First-principles data

W2MoSe2Te4 (space group No. 187), neutral tungsten-on-tellurium antisite defect (WTe) (site 2 of 2), 36 atoms per supercell, pure elements as reference
functional: r²SCAN+rVV10
defect formation energy: 4.73 eV

Hf4Nb2Al3C3 (space group No. 15), neutral carbon-on-aluminum antisite defect (CAl) (site 1 of 2), 24 atoms per supercell, pure elements as reference
functional: HSE06 hybrid DFT
remark: doubtful: it includes the strain energy of another functional's geometry
defect formation energy: 3.65 eV

Y2Zn6Ge3 (space group No. 157), neutral germanium self-interstitial (Ge_i), 33 atoms per supercell, pure elements as reference
functional: DFT-LDA
remark: doubtful: it includes the strain energy of another functional's geometry
defect formation energy: 1.93 eV

ZrIrIn5 (space group P4/mmm), neutral In vacancy (12-fold site), 28-atom cell, from the pure elements
functional: MACE-MPA-0 (machine-learned potential)
defect formation energy: 0.70 eV

Sc8As3Te3Se (space group No. 166), neutral selenium-on-arsenic antisite defect (SeAs), 30 atoms per supercell, pure elements as reference
functional: r2SCAN meta-GGA
defect formation energy: -0.23 eV

Mg3Zn8Sn (space group No. 156), neutral zinc-on-magnesium antisite defect (ZnMg) (next to 3 Mg, 1 Sn and 12 Zn), 36 atoms per supercell, pure elements as reference
functional: r2SCAN meta-GGA
defect formation energy: 0.72 eV

Ca3YAl8 (space group No. 156), neutral calcium-site vacancy (VCa) (next to 12 Al, 3 Ca and 1 Y), 36 atoms per supercell, pure elements as reference
functional: r2SCAN meta-GGA
defect formation energy: 1.92 eV

Cd4HgZnTe6 (space group No. 8), neutral tellurium-site vacancy (VTe) (site 1 of 6), 36 atoms per supercell, pure elements as reference
functional: PBEsol+D3
remark: doubtful: it includes the strain energy of another functional's geometry
defect formation energy: 2.99 eV

CaMg6Y (space group No. 123), neutral yttrium-on-magnesium antisite defect (YMg) (site 2 of 2), 32 atoms per supercell, pure elements as reference
functional: PET-OMAD-S (machine-learned potential)
defect formation energy: 0.30 eV

PbSnSTe (space group No. 2), neutral sulfur-on-tin antisite defect (SSn), 32 atoms per supercell, pure elements as reference
functional: SOGGA
remark: doubtful: it includes the strain energy of another functional's geometry
defect formation energy: 1.64 eV

LaIr3Pt2 (space group No. 191), neutral iridium-on-platinum antisite defect (IrPt), 36 atoms per supercell, pure elements as reference
functional: r²SCAN+SOC
remark: doubtful: it includes the strain energy of another functional's geometry
defect formation energy: 0.68 eV

SrGa6 (space group No. 123), neutral interstitial hydrogen (H_i), Sr-rich environment, 28 atoms per supercell
functional: PET-OMAD-S (machine-learned potential)
defect formation energy: 1.15 eV

La2AgCu4Ge3 (space group No. 115), neutral germanium-site vacancy (VGe) (5-fold site), 30 atoms per supercell, pure elements as reference
functional: r²SCAN+SOC
remark: doubtful: it includes the strain energy of another functional's geometry
defect formation energy: 1.70 eV

TaRh2Ni (space group P4/mmm), neutral Rh-on-Ta antisite, 32-atom cell, from the pure elements
functional: DFT (PBEsol)
defect formation energy: 3.23 eV

ZrBi (space group No. 129), neutral interstitial carbon (C_i), Zr-rich environment, 32 atoms per supercell
functional: r2SCAN meta-GGA
remark: doubtful: it includes the strain energy of another functional's geometry
defect formation energy: 1.14 eV

ZrAgAl (space group No. 157), neutral zirconium-on-aluminum antisite defect (ZrAl), 27 atoms per supercell, pure elements as reference
functional: r²SCAN+SOC
remark: doubtful: it includes the strain energy of another functional's geometry
defect formation energy: 2.22 eV

CsKO (space group C2/m), neutral K interstitial, 36-atom cell, from the pure elements
functional: r2SCAN meta-GGA
defect formation energy: 0.27 eV

Ac2ZnMnO6 (space group No. 12), neutral oxygen-site vacancy (VO) (site 1 of 2), 30 atoms per supercell, pure elements as reference
functional: r2SCAN meta-GGA
defect formation energy: 4.53 eV

CaPdIn (space group P31m), neutral N interstitial, 27-atom cell, from the pure elements
functional: r2SCAN meta-GGA
defect formation energy: 0.38 eV

YRhAl4Ge2 (space group No. 166), neutral aluminum-on-germanium antisite defect (AlGe), 32 atoms per supercell, pure elements as reference
functional: r2SCAN meta-GGA
defect formation energy: 1.49 eV

AgMnSnSe4 (space group No. 74), neutral tin self-interstitial (Sn_i), 28 atoms per supercell, pure elements as reference
functional: r2SCAN meta-GGA
remark: doubtful: it includes the strain energy of another functional's geometry
defect formation energy: -0.15 eV

Y2AuIn8 (space group No. 65), neutral yttrium-on-indium antisite defect (YIn) (site 3 of 3), 33 atoms per supercell, pure elements as reference
functional: SG4
remark: doubtful: it includes the strain energy of another functional's geometry
defect formation energy: -0.45 eV

In6AlP4As3 (space group No. 8), neutral indium-site vacancy (VIn) (site 5 of 6), 42 atoms per supercell, pure elements as reference
functional: DFT (PBEsol)
defect formation energy: 3.08 eV

Hf2STe3 (space group C2/m), neutral Hf vacancy (8-fold site), 36-atom cell, from the pure elements
functional: PET-MAD-S 1.6 (machine-learned potential)
remark: doubtful: it includes the strain energy of another functional's geometry
defect formation energy: 5.59 eV